First-principles data

[rev-vdW-DF2] SbBN₂ in P6̄m2: density = 5.502 g/cm³, mean distance to the nearest neighbour = 1.940 Å, lattice constant a = 3.360 Å, lattice constant c = 4.958 Å, mean distance from the Sb site to its 3 nearest neighbours = 1.940 Å
[DFT-r2SCAN] Sc3YBN5 in R3m: formation energy = -1.3 eV/atom